Calculated properties

According to r2SCAN+rVV10, free-standing rs-AlN(100) (bulk space group Fm-3m, thickness of 12 cation layers) (pristine surface) (remark: the same calculation in HSE06 missed its lab check; the k-mesh can miss a band edge) has a depth of the bulk valence band maximum below the average of the two surface vacuum levels of 4.85 eV.

According to B2GP-PLYP-D3(BJ)//ωB97X-D3(BJ), the gas-phase dissociative electron attachment e⁻ + Mo(NtBu)H2 → Mo(NtBu)H⁻ + H (remark: not checked against measurements; a ground state's spin is unsure; spin-contaminated) has a 0 K thermochemical limit for the reaction of 2.00 eV.

At the r2SCAN+SOC + Boltzmann transport with a constant mean free path level, In1 Li2 Mg1 (Fm-3m) (r2SCAN-optimized geometry) (remark: the same calculation in r2SCAN missed its lab check) shows an ordinary Hall coefficient R0 in the weak-field limit at 295 K (negative for electron-like carriers) of 1.19 ×10⁻¹⁰ m³/C.

According to r2SCAN+rVV10, (Ca, Sn)-codoped w-GaN with Ca on 12.5% and Sn on 12.5% of cation sites (no applied stress, one SQS realization with cell contents Ga36Ca6Sn6N48, uniformly poled (one domain)) (remark: this method missed its lab check) has a piezoelectric strain constant d33 of 5.8 pm/V, a piezoelectric strain constant d31 of -2.6 pm/V, a piezoelectric strain constant d15 of -4.4 pm/V and a d33,f (clamped film, along c) of 3.88 pm/V.

According to r2SCAN+rVV10//PBE0-D3(BJ), the gas-phase reaction W2Cl10 → 2 WCl5 (remark: not checked against measurements; spin-orbit coupling is treated only roughly; a ground state's spin is unsure) has a 298 K dissociation enthalpy of 69.8 kJ mol⁻¹.

According to harmonic transition-state theory on optB88-vdW//rev-vdW-DF2, the surface reaction BCl3_ads → BCl2_ads + Cl_ads on single-crystal Ni(111) (remark: the same calculation in rev-vdW-DF2 missed its lab check on barriers) has a log10 of the forward rate constant in s⁻¹ at 200 °C of 12.0, a log10 of the forward rate constant in s⁻¹ at 300 °C of 12.1, a log10 of the forward rate constant in s⁻¹ at 400 °C of 12.2, a log₁₀(k_−1/s⁻¹), reverse step, per site with θ = 1 for each reacting adsorbate, T = 300 °C of 5.2 and a log10 of the reactive sticking coefficient at 300 °C of 0.0.

At the hybrid DFT (HSE06) level, Ti_Si in beta-silicon nitride (P63/m) (charge -1, spin 1/2, about Cs symmetry, nucleus: N with 2 Si at 1.67 Å and 1 Ti at 1.94 Å, 1.94 Å from the atom with the most spin) shows a p-orbital spin population in the atom's PAW sphere of -0.006 electrons.

According to HSE06 on r2SCAN geometries, an O atom (bonded to 2 In and 1 Ga; 3.47 Å from the defect) at interstitial H (charge -1; as H on metal; nearest metals Ga at 1.5 Å, In at 1.9 Å, In at 3.1 Å, Ga at 3.2 Å and Ga at 3.2 Å) in amorphous indium gallium oxide with an atomic In:Ga ratio of 1:1 (remark: such values missed their lab check; a learned potential made the glass; usually not the lowest form at this charge) has a ¹⁷O quadrupole coupling constant (C_Q) of -5.05 MHz.

At the r2SCAN-D4//ωB97X-D3(BJ) level, the gas-phase dissociative ionization e⁻ + nOctSH → CH3CH2CH2CH2CH2CH2CH2⁺ (rearranged) + CH2SH + 2 e⁻ (parent molecule: 1-octanethiol) (remark: not checked against measurements) shows a 0 K thermochemical limit for the reaction of 9.98 eV.

At the LAK on r2SCAN geometries level, an In atom (bonded to 5 O; 3.62 Å from the defect) at interstitial H (charge -1; as H on metal; nearest metals In at 1.7 Å, In at 2.0 Å, Ga at 2.6 Å, Ga at 2.7 Å and Ga at 3.5 Å) in amorphous multicomponent oxide with In, Ga and Zn cations in a mole ratio of 3:2:1 (remark: such values missed their lab check, which had only other elements; a learned potential made the glass; usually not the lowest form at this charge) shows a quadrupole coupling constant C_Q of ¹¹⁵In of -242 MHz.

At the harmonic transition-state theory on optB88-vdW//rev-vdW-DF2 level, the reaction BHOC(CH3)(CHC(CH3)(O))* → acac* + BH* on Mo(110) (acac: acetylacetonate) (remark: the same calculation in rev-vdW-DF2 missed its lab check on barriers) shows a log10 of the forward rate constant in s⁻¹ at 200 °C of 3.1, a log10 of the forward rate constant in s⁻¹ at 300 °C of 4.8, a log10 of the forward rate constant in s⁻¹ at 400 °C of 6.1 and a log₁₀(k_−1/s⁻¹), reverse step, per site with θ = 1 for each reacting adsorbate, T = 300 °C of 2.7.

At the r2SCAN-D4//PBE0-D3(BJ) level, the gas-phase reaction Ti(OiPr)4 → TiH(OiPr)3 + Me2CO (remark: not checked against measurements; the saddle lies below the separated products) shows a ΔH‡ (298 K), one step of 187.9 kJ mol⁻¹.

According to DD-RSH-CAM, H_i in ceria (CeO2) (Fm-3m) (remark: the carriers may be the host's own; a charge may not be stable; not checked against measurements) has a lowest stable charge state of -1 e.

According to ωB97M-V//ωB97X-D3(BJ), the gas-phase dissociative ionization e⁻ + La(tBu)Cl2 → La(tBu)Cl⁺ (rearranged) + Cl + 2 e⁻ (remark: not checked against measurements) has a 0 K thermochemical limit for the reaction of 10.46 eV.

At the DFT (r2SCAN) level, Pca21-phase HfO2 doped with 12.5% Al and 6.25% Ti (cation-site basis) and containing 3.12% compensating O vacancies (O-site basis) (σ = 0, Hf26Al4Ti2O62 SQS (one configuration), monodomain, direction 1 = longest axis, direction 3 = +P defined from the fluorite structure) (remark: not checked against measurements; the polar phase is strongly distorted) shows a C44 of 70 GPa, a C55 of 27 GPa and a C66 of 79 GPa.

At the HSE06 on r2SCAN geometries level, a Zn atom (bonded to 4 O; 3.40 Å from the defect) at an O vacancy holding one H (charge +1; as H on metal; the missing O was bonded to 1 Ga and 3 Zn; nearest metals Zn at 1.5 Å, Zn at 2.1 Å, Zn at 2.1 Å, Ga at 2.4 Å and Zn at 3.4 Å) in amorphous Ga-Zn oxide (Ga:Zn = 1:5) (remark: such values missed their lab check; a learned potential made the glass) shows a ⁶⁷Zn C_Q of 25.6 MHz.

At the DFT (r2SCAN) level, interstitial C paired with interstitial O in CuAl2 (copper dialuminide) (I4/mcm) (θ phase, 96-atom host supercell, pair separation 2.75 Å, 2 common host neighbors, C coordinated by 4 Al and O by 4 Al) (remark: not checked against measurements; may not be converged with the k-mesh) shows a binding energy (positive for attraction) of -0.059 eV.

According to r2SCAN+rVV10, one tin atom on an unsupported 1H-MoS2 monolayer with two neighbouring sulfur vacancies on the upper side (adatom arriving from the upper side, at its relaxed position) has a Bader effective charge of Sn, positive for electron loss of 0.48 e, a Hirshfeld spin moment of Sn of 0.27 Bohr magnetons, a total magnetic moment of 2 Bohr magnetons and a shortest tin–molybdenum distance of 2.94 Å.

According to r2SCAN + a Boltzmann size-effect model, Zr2Si (I4/mcm) ((111) top surface, current along [10-1], single crystal with fully diffuse surfaces) (remark: not checked against measurements; its bulk resistivity comes from a calculation that missed its lab check) has a ρ(295 K) of a square wire, w = h = 5 nm of 68.9 micro-ohm cm, a ρ(295 K) of a square wire, w = h = 10 nm of 46.7 micro-ohm cm and a ρ(295 K) of a square wire, w = h = 20 nm of 35.0 micro-ohm cm.

According to LAK on r2SCAN geometries, InGaZnO4:Sb (R3m, 11.1% substitution on the In site, [Sb] = 1.4×10²¹ cm⁻³) (host crystal with unmixed Ga and Zn layers at its undoped r2SCAN lattice constants, regularly spaced neutral dopants, without spin-orbit effects) (remark: not checked against measurements) has a calculated mean energy of the Sb s level in the gap (above the valence band edge) of 1.64 eV, a calculated bottom of the Sb s level in the gap (above the valence band edge) of 1.36 eV, a calculated top of the Sb s level in the gap (above the valence band edge) of 1.73 eV, a filling of the Sb s level in the gap of 100 % and a share on Sb of the Sb s level in the gap of 32 %.

At the PBE0-D3(BJ) on r2SCAN+rVV10 geometries level, the reaction Hf-N + H2O → Hf-OH + H-N of one molecule with one Hf-N bond in glassy Hf2Si2O5N2 (lowest value found among bonds of this type) (remark: the same calculation in r2SCAN+rVV10 missed its lab check on reaction energies; a learned potential made the glass; the search is unsure in glasses with a metal; the attacked bond doesn't fully break) shows an energy of the product minus that of the free molecule plus the empty glass of -1.62 eV.

At the a mean-field microkinetic model on RPBE//rev-vdW-DF2 (worse than guessing on published processes) level, thermal ALD of Ni2Si on Ni-terminated δ-Ni2Si(100) (axes b < a < c) from Ni(CH2CHCH2)2, then Si2H6 (doses: 10 Pa for 2 s then 100 Pa for 10 s, with 5 s purges) (remark: this model missed its lab check; growth from the precursor alone may be false; the precursor already loosens a ligand as it lands; the model has no sink for the precursor's carbon, so any that stays limits growth; saturation is unsure, as dense layers rebuild the surface; unlimited, CVD-like growth from an endless supply of gas, off the film's composition, with solid C favoured) shows a net Ni deposition per ALD cycle at 100 °C of 2.8 atoms/nm², a net Si deposition per ALD cycle at 100 °C of 5.7 atoms/nm², a net Ni deposition per ALD cycle at 200 °C of 4.5 atoms/nm², a net Si deposition per ALD cycle at 200 °C of 9.1 atoms/nm², a net Ni deposition per ALD cycle at 300 °C of 41 atoms/nm² and a net Si deposition per ALD cycle at 300 °C of 83 atoms/nm².

According to r2SCAN+rVV10, Co_4/CH3–Si(111) (one CH3 on each top-layer Si atom) (most stable structure located, not reacted with the substrate) (remark: this method missed its lab check; may include a change of the surface itself; an atom lies within the surface; rests on an intact structure that is metastable against reacting with the surface) has a cluster binding energy per atom with respect to atoms in vacuum (> 0 if bound) of 3.03 eV and an energy to split into supported clusters of 2 and 2 atoms of -1.67 eV.

At the HSE06 ΔSCF on r2SCAN geometries level, a Zn atom (with a share of the trapped electrons; neighbours O at 1.88 and 2.10 Å; nearest metal Ga at 2.50 Å; 1.52 Å from the defect) at an O vacancy (charge 0; the missing O was bonded to 2 In, 1 Ga and 1 Zn; nearest metals Zn at 1.5 Å, Ga at 1.6 Å, In at 2.3 Å, In at 2.6 Å and Zn at 3.8 Å) in low-density amorphous InGaZnO4 (5.53 g/cm³) (remark: not checked against measurements; a learned potential made the glass) shows a core-electron binding energy shift ΔCEBE of Zn 2p from the Zn mean in the defect-free film of 0.51 eV.